Computed values

Compound & Space group & Case & Functional & Remark & Result \\
\hline
monoclinic SbScSe2Te & Cm & atomically thin sheet, 1-layer & rVV10 & - & cleaving energy 0.42 J/m^2 \\
monoclinic CuIn & C2/m & Ge atom occupying an In lattice site (next to 6 Cu and 6 In), 1 of 15 replaced & r2SCAN & - & substitution energy E_sub 0.49 eV \\
rhombohedral Ga2InLa4 & R-3m & Mg atom occupying an In lattice site, 1 of 4 replaced & r2SCAN+SOC & - & density of states within about 0.4 eV of the Fermi energy 0.880 states/eV per atom \\
hexagonal ordered InTe0.5Se0.5 & P6_3mc & atomically thin sheet, 2 layers thick & vdW-DF2 & doubtful: the gap is so narrow that the bands may be inverted & harmonic mean of the directional hole effective masses 1.446 m₀ \\
InGa2BNP3 & P1 & - & MACE-MPA-0 (machine-learned potential) & - & vt (polycrystal) 2.716 km/s; θD from the mean sound velocity 352.2 K \\
monoclinic Ge2Pt4Sr3 & C2/m & - & PBEsol & - & density of states within about 0.2 eV of the Fermi energy 0.403 states/eV per atom; VRH shear modulus G 20.82 GPa; polycrystalline Young's modulus (Hill) 56.81 GPa; VRH Poisson's ratio 0.364; longitudinal wave speed cL in a polycrystal 3.182 km/s; vt (polycrystal) 1.470 km/s \\
tetragonal Ag2GeHgTe4 & I-4 & - & PET-OMAD-S (machine-learned potential) & - & elastic tensor component C44 18.19 GPa; VRH Poisson's ratio 0.361; longitudinal wave speed cL in a polycrystal 3.057 km/s; vt (polycrystal) 1.425 km/s; θD from the mean sound velocity 151.3 K \\
Zr8Sn & I4/mmm & (110) surface, 20.4 Å film & PBEsol & - & density of states within about 0.2 eV of the Fermi energy 1.356 states/eV per atom \\
(11-20)-oriented rhombohedral B2Ga3P3Sb2 surface & R3m & film 5.6 angstroms in thickness & PBEsol & - & electron affinity χ 4.72 eV \\
(11-20)-oriented trigonal MgSe3TeZn3 surface & P3m1 & film 10.3 angstroms in thickness & HSE06 & - & calculated direct gap Eg,dir 2.573 eV \\
(11-20)-oriented hexagonal AsCaCu surface & P-6m2 & film 10.2 angstroms in thickness & r2SCAN+rVV10 & doubtful: it includes the strain energy of another functional's geometry & specific surface energy 1.25 J/m^2 \\
Sc2Te3 & R-3c & (0001) surface, 9.9 Å film & SCAN+rVV10 & - & ionization potential 5.61 eV \\
tetragonal Al4ScY5 & P4/mmm & - & r2SCAN & - & density of states within about 0.4 eV of the Fermi energy 0.682 states/eV per atom \\
(001)-oriented tetragonal PPd4 surface & I4_1/a & film 5.6 angstroms in thickness & r2SCAN+SOC & - & WF 4.62 eV \\
corundum-type Ga2O3 & - & As atom occupying an O lattice site, 1 of 24 replaced & r2SCAN+D3(BJ) & - & net spin magnetisation per cell 1 μB; largest atomic spin magnetic moment 0.316 μB \\
W3MoSSe7 & Pm & - & DD-r2SCANH & - & calculated maximum gap around the Fermi energy 1.456 eV; calculated HOMO-LUMO energy gap ΔEHL 1.456 eV \\
(10-11)-oriented rhombohedral Ni7Ta6 surface & R-3m & film 12.3 angstroms in thickness & r2SCAN+rVV10 & - & WF 4.40 eV \\
orthorhombic N7Nb4Ta3 & Amm2 & O atom occupying a N lattice site (site 1 of 7), O doping level: 7.14% & PBEsol & - & density of states within about 0.4 eV of the Fermi energy 0.138 states/eV per atom \\
(11-20)-oriented trigonal Co2Cu4NiPt surface & P3m1 & film 3.8 angstroms in thickness & r2SCAN & - & WF 4.55 eV \\
(10-10)-oriented D019 Co3Ti surface & P6_3/mmc & film 8.7 angstroms in thickness & r2SCAN & doubtful & density of states within about 0.2 eV of the Fermi energy 0.950 states/eV per atom; degree of spin polarisation around EF -60.22 %; largest atomic spin magnetic moment 1.843 μB \\
(001)-oriented tetragonal Ge4Ni3Pd4Ti surface & P-42m & film 19.2 angstroms in thickness & HSE06 & - & density of states within about 0.2 eV of the Fermi energy 0.363 states/eV per atom; degree of spin polarisation around EF -3.92 %; largest atomic spin magnetic moment 1.062 μB \\
BMo & - & slab cut parallel to the (100) plane, ~8 Å thick, outermost Mo replaced by Ta & PBEsol & - & mean nearest-neighbor separation 2.048 Å; vertical distance between the top and bottom atoms 6.250 Å; substituent–host nearest-neighbor distance in the film 2.288 Å \\
tetragonal Ba5Ca & P4/mmm & - & r2SCAN & - & a-axis length 5.052 Å; unit-cell parameter c 14.38 Å \\
CoGa2Al6 & P31m & - & r2SCAN & - & a-axis length 6.833 Å; unit-cell parameter c 3.467 Å \\